Simulation summary

- α-alumina (space group R3̄c), O-site Cl adjacent to Al-site Si, charge -1, spin 1/2, about C1 symmetry, nucleus: Cl with 3 Al at 2.13 to 2.22 Å, part of the defect, 2.71 Å from the atom with the most spin: DD-PBE0 on HSE06 geometries (remark: the sign means little, as η is near 1) quadrupole coupling eQVzz/h of ³⁵Cl 16.2 MHz
- amorphous form of In₂O₃, O atom (bonded to 3 In at 2.07 to 2.16 Å), non-defective cell, melt-quench realization 7: r2SCAN with semicore states (remark: such values missed their lab check; a learned potential made the glass) quadrupole coupling C_Q of ¹⁷O 5.06 MHz
- monoclinic hafnium oxide (space group P2₁/c), Hf-site Ti adjacent to a vacancy on the O sublattice, O site, CN = 3 (Hf), d_avg = 2.08 Å, M = 1 μB (q = +1), 2 μB (q = 0): r2SCAN meta-GGA (remark: the spin is unsure; such energies were too low in their lab check) vertical emission energy if radiative (electron capture at charge +1) 0.31 eV, vertical photoionization energy (electron release from charge 0) 2.03 eV
- tetragonal SiO₂ (silica) (space group P4₂/mnm), rutile structure, uniaxial tensile stress along [110]: r2SCAN meta-GGA (remark: past the first instability in r2SCAN) stiffness of the softest long-wavelength acoustic wave (at 5% tensile strain) 106.1 GPa, stiffness of the softest long-wavelength acoustic wave (at 7.5% tensile strain) 97.0 GPa, stiffness of the softest long-wavelength acoustic wave (at 12.5% tensile strain) 58.1 GPa
- tetragonal WSi₂ (tungsten disilicide) (space group I4/mmm), freestanding (110) thin film (t = 1.14 nm), slab of 5 atomic layers, ordered Cl adlayer (5.6 atoms/nm²) on the top surface: RPBE on rescaled r2SCAN geometries (remark: this method missed its lab check on elements' work functions) work function (mean of the top and bottom faces) 4.96 eV
- H-terminated Ge(001)-(2×1), reaction GaCH3(g) + H* → GaH(CH3)* (insertion in a surface bond) at a surface Ge atom, 2.56 nm² simulation cell: RPBE//r2SCAN+rVV10 (remark: not checked against measurements; a lower path may exist) activation barrier (from the adsorbed state) 0.56 eV, transition-state energy (relative to the separated reactants) 0.55 eV, reverse barrier 1.37 eV
- periclase (magnesium oxide), vacancy on the Mg sublattice, net spin moment: 4 μB for charge +2, 3 μB for charge +1: r2SCAN meta-GGA (remark: the spin is unsure; one charge would lose its carrier to a band; depends on the cell's size; such values missed their lab check) relaxation energy (charge +2, from the geometry of charge +1) 0.43 eV, Huang Rhys factor (charge +2, from the geometry of charge +1) 5.0, effective phonon energy (charge +2, along the +2/+1 configuration coordinate) 39 meV, relaxation energy (charge +1, from the geometry of charge +2) 0.43 eV, Huang Rhys factor (charge +1, from the geometry of charge +2) 5.0, effective phonon energy (charge +1, along the +2/+1 configuration coordinate) 46 meV
- bare Au(111), ordered monolayer of the carboxylic acid C12H22O2 (R-COOH → RCOO* + ½ H2, R = undec-10-enyl): optB88-vdW on rev-vdW-DF2 geometries (remark: not checked against measurements; without the herringbone reconstruction; a small difference, which magnifies errors) reaction energy per added molecule (on going from 3.92 to 4.58 per nm², negative if favourable) -1.1 eV, reaction energy per added molecule (on going from 4.58 to 5.49 per nm², negative if favourable) -1.6 eV
- cubic TiN (titanium nitride) (space group Fm3̄m), open step along [112̄] on the Ti-terminated (111) surface, single-layer step from (7 11 9) vicinal with 13.4 Å wide terraces, unreconstructed, termination with the second-lowest edge energy (PBEsol, μ at midpoint of elemental limits), least-coordinated atom Ti, CN 2, stoichiometric, ⟨Ti, CN = 3⟩ averaged (r ≤ 2.53 Å): DFT (PBEsol) outward displacement from the bulk site (normal to the vicinal surface) -0.09 Å, mean change in its bond lengths from the bulk -3.6 %, centre of its occupied d states (relative to the Fermi level) -2.48 eV
- the gas-phase ion-pair formation e⁻ + Ga(NMe2)3 → Ga(NMe2)2⁻ + NMe2⁺ (rearranged) + e⁻: r2SCAN-D4//ωB97X-D3(BJ) (remark: not checked against measurements) thermochemical threshold energy at 0 K 7.27 eV
- Si₀.₅Ge₀.₅(100)-(2×1):H with one H per dimer atom, surface Si atom (bonded to 2 Si and Ge, and to Zn of the adsorbate; level with the adsorbate-free surface's top heavy atom) beside the adsorbed product of the step Si-H* + ZnEt2 → Si-ZnEt* + C2H6, adsorption density 0.82 nm⁻²: PBEsol ΔSCF on r2SCAN+rVV10 geometries (remark: its lab check passed, but had no case like this; one random arrangement of the alloy; the product may have lower forms) core-level Si 2p3/2 binding energy (from the vacuum level of the adsorbate-free surface, calibrated to one measured line) 103.88 eV, core-level Si 2p3/2 binding-energy shift (relative to the substrate's own line) -0.20 eV
- monoclinic ZrO2 (space group P21/c), C on O's site next to Sr on Zr's site, charge -1, spin 1/2, on the O site with 3 Zr at a mean 2.09 Å, about C1 symmetry, nucleus: C with 1 O at 1.44 Å and 2 Zr at 2.16 to 2.27 Å, part of the defect and with the most spin: r2SCAN on HSE06 geometries net spin on the atom (in its Voronoi cell) 0.692 electrons
- cubic ZnS (F-43m) doped with Cl on 3.12% of the S sites (8.0×10²⁰ cm⁻³), neutral dopants in a periodic supercell, undoped r2SCAN lattice parameters, without SOC: LAK on r2SCAN geometries (remark: the same calculation in HSE06 missed its lab check) calculated change in the band gap (undoped host with as many electrons in jellium) -0.001 eV
- cubic gallium arsenide, As-site S adjacent to Ga-site Zn, charge 0, atom: As with 1 Zn at 2.43 Å and 3 Ga at 2.43 to 2.44 Å, 2.4 Å from the defect: HSE06 ΔSCF on r2SCAN geometries (remark: such values missed their lab check; one k-point can split like atoms by about 0.3 eV) core-level As 3d binding-energy shift (relative to the perfect crystal) -0.28 eV
- substitutional fluorine impurity (F_O) in amorphous In-Ga-Zn-O of composition In:Ga:Zn = 1:3:6: HSE06 hybrid DFT (remark: a learned potential made the glass; not checked against measurements; some of its traps are shallow in r2SCAN, and may ionise in a larger cell) standard deviation over sites of the transition level (+1/-1) 0.21 eV
- Al(C2H5)3 adsorbed on Al/Sc-terminated Al3Sc(111) precovered with 5.2 I per nm², 1.16 nm² cell: r2SCAN+rVV10//rev-vdW-DF2 (remark: the same calculation in rev-vdW-DF2 missed its lab check on clean surfaces; it binds differently on the clean surface) change in adsorption energy from the clean surface (positive if weaker) 0.72 eV